First-principles data

With HSE06, we obtain for a (0 1 0)-oriented monoclinic AsB$_{4}$NP$_{2}$ surface (space group Cm) (6.1 Å slab) a computed lowest direct bandgap of 2.166 eV.